rev-vdW-DF2 predicts that Br_ad on the Si-terminated (112) facet of tetragonal MoSi₂ (remark: this method missed its lab check) has a binding energy to the surface (negative if bound) of -3.25 eV and a ΔE_form (ref. HBr(g) and H₂(g)) of -1.56 eV.

CCSD(T)-corrected RPA+rSE//r2SCAN+rVV10 gives InMe3 adsorbed on α-cristobalite SiO2(101) with 4.9 single silanols per nm² (coverage 0.61 per nm², intact) (remark: not checked against measurements) a ΔE_ads (negative means binding) of -0.76 eV.

ωB97M-V//r2SCAN+rVV10 gives W(CO)₆ on rutile TiO₂(110) with a chlorinated surface of 2.6 terminal and 2.6 bridging Cl per nm² (coverage 0.87 per nm², intact) (remark: not checked against measurements; depends on the slab's thickness) a ΔE_ads (negative means binding) of -0.98 eV.

RPBE//rev-vdW-DF2 predicts that Si₂H₆ adsorbed on a NiSi(111) surface terminated by nickel and silicon and already carrying 1.9 cyclopentadienyl ligands per square nanometer (1.54 nm² cell) (remark: the same calculation in rev-vdW-DF2 missed its lab check on clean surfaces) has a binding energy to the surface (negative if bound) of 0.24 eV.

rev-vdW-DF2//r2SCAN+rVV10 gives MoF₆ adsorbed on a β-Si₃N₄(0001) surface terminated with 6.0 NH₂ nm⁻² and 6.0 NH nm⁻² (coverage 0.67 per nm², intact) (remark: not checked against measurements; the gap nearly closes, so it's sensitive to the cell and method; at best metastable, as a reacted form is lower in r2SCAN+rVV10) a ΔE_ads (negative means binding) of -0.80 eV.

rev-vdW-DF2 predicts that Ir(111) with adsorbed Si₂Cl₆ and no other surface species or termination layer (coverage 0.98 per nm², intact) (remark: the same calculation in r2SCAN+rVV10 missed its lab check; at best metastable, as a reacted form is lower in r2SCAN+rVV10) has a ΔE_ads (negative means binding) of -0.57 eV.

rev-vdW-DF2//r2SCAN+rVV10 gives BCl3 adsorbed on Si(111), with one H on each top Si atom (coverage 0.87 per nm², intact) (remark: not checked against measurements) a ΔE_ads (negative means binding) of -0.26 eV.

RPBE-D3//r2SCAN+rVV10 predicts that AlN(0001) with three F for every four top Al atoms and adsorbed NH₃ (coverage 1.00 per nm², intact) (remark: not checked against measurements; the slab has an unscreened polarization field; a bond of the surface opens) has a ΔE_ads (negative means binding) of -2.62 eV.

RPBE gives the H₂O + bare WC(0001) (W-terminated) system (coverage 1.14 per nm², intact) (remark: the same calculation in r2SCAN+rVV10 missed its lab check) a ΔE_ads (negative means binding) of -0.36 eV.

ωB97M-V//r2SCAN+rVV10 predicts that EtOH adsorbed on bare Cu2O(111) (coverage 0.81 per nm², intact) has a ΔE_ads (negative means binding) of -1.52 eV.

rev-vdW-DF2 predicts that CH₃F adsorbed on the Al/Ni termination of NiAl(110) (remark: this method missed its lab check) has a binding energy to the surface (negative if bound) of -0.25 eV and an E_f [CH₄(g)/HF(g)/H₂(g) reference] of 0.86 eV.

rev-vdW-DF2 predicts that SiI3N(C(CH3)(NCH3))(CH3) adsorbed on Ru/Si-terminated CsCl-type RuSi(110) (remark: this method missed its lab check; a lower, chelated state may have been missed) has a binding energy to the surface (negative if bound) of -1.16 eV and a formation energy w.r.t. CH₄(g), NH₃(g), SiH₄(g), HI(g) and H₂(g) of 0.66 eV.

ωB97M-V//r2SCAN+rVV10 predicts that SiMe3Cl adsorbed on amorphous Si2N2O with 1.7 NH2, 3.4 OH and 3.4 NH per nm² (coverage 0.85 per nm², intact) (remark: not checked against measurements; one small patch, and a learned potential made the glass; the surface is metastable, as it has a lower form) has a ΔE_ads (negative means binding) of -0.62 eV.

vdW-DF2 gives SiMe3(OEt) adsorbed on Ru(0001), with a full layer of H in fcc hollows (coverage 0.99 per nm², intact) (remark: not checked against measurements) a ΔE_ads (negative means binding) of -0.50 eV.

ωB97M-V//r2SCAN+rVV10 gives Sn(NMe2)4 adsorbed on a free monolayer of MoS2 (coverage 0.72 per nm², intact) (remark: not checked against measurements) a ΔE_ads (negative means binding) of -0.93 eV.

rev-vdW-DF2//r2SCAN+rVV10 gives H2Se adsorbed on fluorinated α-Al2O3(0001), with 15.3 bridging F per nm² (coverage 0.73 per nm², intact) (remark: not checked against measurements) a ΔE_ads (negative means binding) of -0.13 eV.